Simulation summary

Formula; Symmetry; System; Method; Remark; Result
RaPtCl6; R-3m; +1.5% biaxial strain in the (0001) plane; DFT-LDA; -; "onset energy of strong light absorption (abs. coeff. 10/μm) 2.393 eV; 589 nm reflectivity 20.68 %; index of refraction n for 589 nm light 2.660; k at 589 nm 0.132; index of refraction n for 193 nm light 1.929; k at 193 nm 0.512"
ZrFe5B2; Immm; spins ferromagnetic; DFT-LDA; -; "D(E) averaged from about 0.2 eV below to about 0.2 eV above E_F 0.817 states/eV per atom; degree of spin polarisation around E_F -22.80 %; maximum local spin moment 1.663 μ_B"
BaAg2Pd; Cmcm; -1.6% biaxial strain in the (100) plane; DFT (r2SCAN); -; "lattice parameter along the a axis 4.581 Å; unit cell dimension b 10.87 Å; cell length c 7.856 Å; crystallographic density D_x 7.805 g cm⁻³; mean nearest-neighbor separation 2.814 Å; shortest Pd nearest-neighbour distance 2.742 Å"
La2Rh4FeBi3; P-4m2; -; DFT (PBEsol); not the ground state; B_0 119 GPa
Hf3Ta3GeSi2; P-62m, #189; -; DFT (PBEsol); -; volume 17 Å³ per atom
C5H7N11O6; P-1, #2; P = 1 GPa; optB88-vdW; doubtful; CBM effective mass 5.06 m_0
Ag7Ge; Fm-3m, #225; -; DFT (PBEsol); -; D(E) averaged from about 0.2 eV below to about 0.2 eV above E_F 0.271 states/eV per atom
AgLiIn2Te4; I-4, #82; -; PET-OMat-S+D3(BJ) (machine-learned potential); -; volume 33 Å³ per atom